When Ge2Ru3O10 [Cmmm] (double counting: fixed, kelvin: 600) is calculated with r²SCAN+DMFT at 600 K with a fixed double counting, paramagnetic, the paramagnet's gap by DMFT is 0.0 eV, the paramagnet's largest lasting local moment along one axis by DMFT is 0.62 μB and the largest instantaneous local moment along one axis by DMFT is 1.63 μB.

We ran r²SCAN+DMFT at 600 K with a fixed double counting, paramagnetic on MnAuHg [I4mm] (double counting: fixed, kelvin: 600) and found that its paramagnet's gap by DMFT is 0.0 eV, its paramagnet's largest lasting local moment along one axis by DMFT is 3.75 μB and its largest instantaneous local moment along one axis by DMFT is 3.84 μB.

We ran r²SCAN+DMFT at 600 K, paramagnetic on nickel nitrate (Ni(NO3)2) [I41/a] (double counting: following, kelvin: 600) and found that its paramagnet's gap by DMFT is 4.2 eV, its paramagnet's largest lasting local moment along one axis by DMFT is 1.87 μB and its largest instantaneous local moment along one axis by DMFT is 1.91 μB.

We ran r²SCAN+DMFT at 600 K with a fixed double counting, paramagnetic on Mn2ZnB2 [Cmmm] (double counting: fixed, kelvin: 600) and found that its paramagnet's gap by DMFT is 0.0 eV, its paramagnet's largest lasting local moment along one axis by DMFT is 0.60 μB and its largest instantaneous local moment along one axis by DMFT is 2.03 μB.